Formula, Symmetry, Functional, Volume [A^3/atom]
BaCdS4Si, I222, HSEsol, 25.7
Ba2O6SnZr, P4/mmm, HSEsol, 14.0